First-principles data

subsurface interstitial N under the Si/Ti-terminated C54-TiSi2(131) surface, axes a < b < c, the most weakly bound atom of an adsorbed layer of 9.5 N atoms/nm² (7 per cell), with the others left on the surface, most stable site up to 2.15 Å deep
functional: rev-vdW-DF2
remark: this method missed its lab check on pure metals; the layer reconstructs the surface, and other reconstructions may be lower
energy relative to N on the surface: -0.37 eV